We ran HSE on orthorhombic Co₆Mg₃AlSi₂ (#71) and found that its K0 is 179 GPa. We ran HSE on trigonal NbW₃S₅Te₃ (#156) and found that its density of electronic states g(E) within roughly 0.4 eV on either side of the Fermi level is 0.228 states/eV per atom.